Simulation summary

| Compound | System | Method | Remark | Bader charge of Re (ground state) [e] | Bader charge of Re (with the core hole, counting its charge) [e] |
|---|---|---|---|---|---|
| clean Re(0001) | surface Re atom (bonded to 9 Re, and to C and Si of the adsorbate; 0.1 Å above the adsorbate-free surface's top heavy atom) beside the adsorbed product of the step SiMe3(NMe2) → SiMe3* + NMe2*, θ = 0.95 nm⁻² | r²SCAN on r²SCAN+rVV10 geometries | the product may have lower forms | -0.01 | -0.48 |